mBEEF run on L12 AgPt3, iron-on-silver substitution, 1 in 8 (remark: doubtful: it includes the strain energy of another functional's geometry) finished: substitution energy E_sub = -1.57 eV